Rb2Sn2O3 [R-3m]
functional: PBE
ΔH$_{f}$: -1.43 eV atom⁻¹